First-principles data

bare Ru(0001) slab, (cyclopentadienyl)tris(dimethylamido)hafnium adsorbed on a full inhibitor layer of bis(dimethylamino)dimethylsilane (bound by SiMe2(NMe2)2 → SiC6H17N2* + ½ H2; 1.9 per nm²), 1.57 nm² supercell; r²SCAN+rVV10; minimum distance between hydrogen atoms of the molecule and hydrogen atoms of the inhibitors 2.16 Å; height of the precursor Hf atom above the topmost heavy atom of the undisturbed layer 2.2 Å; q$_{Bader}$ of the adsorbed molecule 0.00 e
bare W(110), tetrakis(dimethylamido)hafnium adsorbed on a full inhibitor layer of pyrrole (bound by pyrrole → C4H4N* + ½ H2; 4.7 per nm²), 1.48 nm² cell; r²SCAN+rVV10; minimum distance between hydrogen atoms of the molecule and hydrogen atoms of the inhibitors 2.02 Å; height of the precursor Hf atom above the topmost heavy atom of the undisturbed layer 1.2 Å; q$_{Bader}$ of the adsorbed molecule 0.00 e
clean TiN(100), bis(ethylcyclopentadienyl)ruthenium adsorbed on a full inhibitor layer of aniline (bound by aniline → C6H6N* + ½ H2; 4.5 per nm²), less one molecule per cell,, 1.78 nm² supercell; r²SCAN+rVV10 (remark: its electronic state is in doubt); minimum distance between hydrogen atoms of the molecule and hydrogen atoms of the inhibitors 2.20 Å; height of the precursor Ru atom above the topmost heavy atom of the undisturbed layer 2.0 Å; q$_{Bader}$ of the adsorbed molecule 0.00 e
a-SiO$_2$ with an OH site density of 4.1 sites/nm², bis(2,4-dimethylpentadienyl)ruthenium adsorbed on a full inhibitor layer of (dimethylamino)trimethylsilane (bound by SiMe3(NMe2) + H* → SiC3H9* + C2H7N; 2.8 per nm²), 1.45 nm² supercell; r²SCAN+rVV10 (remark: one patch of a glass that a learned potential made; the slab has a lower form); minimum distance between hydrogen atoms of the molecule and hydrogen atoms of the inhibitors 2.30 Å; height of the precursor Ru atom above the topmost heavy atom of the undisturbed layer 2.9 Å; q$_{Bader}$ of the adsorbed molecule 0.00 e